| Crystal | System | Method | Remark | ν̃_harm [1/cm] |
|---|---|---|---|---|
| OH-terminated α-cristobalite SiO2(101) with 4.9 single Si-OH groups per nm² | loss peak (mostly the symmetric C-H stretch of CH3 bonded to Si) in the infrared difference spectrum (after less before, reacting groups only, field normal to the surface, 20 cm-1 line width) of the step O-SiMe3* + SiH2Cl2 → O-SiH2Cl* + SiMe3Cl (earlier: SiMe3(NMe2) binds at O-H and loses NMe2 as HNMe2), 1.6 nm² cell | r2SCAN+rVV10 | such values missed their lab check in r2SCAN+rVV10; the product may have lower forms | 3010 |